Calculated properties

F/NH-terminated β-Si3N4(0001) (6.0 F/nm², 6.0 NH/nm²), etch step (*N)2(*NH)SiF + HF(g) + HF(g) → (*N)(*NH)SiF2 + *NH + HF(g) (HF breaking the Si-N back bond (to *N), with a second HF as the proton's relay), computational cell spanning 1.50 nm² in the surface plane by rev-vdW-DF2//r2SCAN+rVV10 (remark: not checked against measurements; a better way to the gas may need less; the product has a lower form) → energy required to desorb the volatile reaction product 0.28 eV
bare β-Ga2O3(010), etch step *OH + *OH → *O + H2O(g) (H2O forming from OH and a neighbouring OH; once the site has reacted with 2 HCl), 1.37 nm² cell by rev-vdW-DF2//r2SCAN+rVV10 (remark: not checked against measurements; includes a rearrangement after desorption; the surface is metastable, as it has a lower form) → energy required to desorb the volatile reaction product 1.29 eV
amorphous Si2N2O with 1.7 NH2, 3.4 OH and 3.4 NH per nm², etch step (*N)(*O)2Si(NH2) + HF(g) + HF(g) → (*N)(*O)SiF(NH2) + *OH + HF(g) (HF breaking the Si-O back bond, with a second HF as the proton's relay), at the Si that starts bonded to O at 1.63, O at 1.64, N at 1.71 and N at 1.72 Å, whose 1.63 Å bond breaks, 1.18 nm² cell by HSE06-D3(BJ)//r2SCAN+rVV10 (remark: not checked against measurements; a better way to the gas may need less; its edge-sharing tetrahedra may be unusually reactive; one patch of a glass that a learned potential made; one site of one small amorphous model; the surface is metastable, as it has a lower form) → energy required to desorb the volatile reaction product 0.65 eV
α-quartz SiO2(10-10) surface with 7.6 vicinal Si-OH groups per nm², etch step (*O)3Si(OH) + H2O(g) + H2O(g) → (*O)2Si(OH)2 + *OH + H2O(g) (H2O breaking the Si-O back bond, with a second H2O as the proton's relay), computational cell spanning 1.31 nm² in the surface plane by HSE06-D3(BJ)//r2SCAN+rVV10 with a ωB97M-V cluster correction (remark: not checked against measurements; a better way to the gas may need less) → energy required to desorb the volatile reaction product 0.73 eV
F-covered Co(0001) (1.2 F atoms per nm² on the terrace), etch step *CoF + *F → CoF2(g) (the Co is an adatom, and takes F from the terrace), simulation cell with a 0.84 nm² cross-section parallel to the surface by rev-vdW-DF2//r2SCAN+rVV10 (remark: not checked against measurements; the open-shell product is less sure; the product is barely a minimum) → reaction energy of the product desorption step 2.20 eV
Br-covered W(110) (3.5 Br atoms per nm² on the terrace), etch step *WBr4 + *Br → WBr5(g) (the W is an adatom, and takes Br from the terrace), simulation cell with a 1.13 nm² cross-section parallel to the surface by rev-vdW-DF2//r2SCAN+rVV10 (remark: not checked against measurements; a structure isn't fully relaxed; other bonds change too; the open-shell product is less sure) → ΔE_des of the volatile product from its most stable adsorbed configuration located 6.01 eV
Si(110), with one H on each top Si atom, etch step (*Si)(*SiH)2Si• + Br2(g) → (*Si)(*SiH)2SiBr + Br(g) (the dangling bond taking Br from Br2), 1.25 nm² cell by HSE06-D3(BJ)//r2SCAN+rVV10 (remark: not checked against measurements) → energy required to desorb the volatile reaction product 0.46 eV
GaN(0001) with 75 % Cl coverage relative to top-layer Ga, ligand transfer Cl* + H(Me2amd) → Me2amd* + HCl (Me2amd = N,N'-dimethylacetamidinate), which hands Me2amd to a top Ga atom (originally bonded to 3 N and 2 Cl), simulation cell with a 1.05 nm² cross-section parallel to the surface by r2SCAN+rVV10 (remark: not checked against measurements; includes a rearrangement after desorption; the polar slab has an unscreened field) → reaction energy of the product desorption step -0.29 eV